{"formula": "trigonal Cd6S3TeSe2", "sg": "P31m", "xc": "DFT (PBEsol)", "remark": "doubtful: it includes the strain energy of another functional's geometry", "energy of mixing from Cd2SSe and Cd2STe in the P3m1 structure [meV/atom]": -0.785}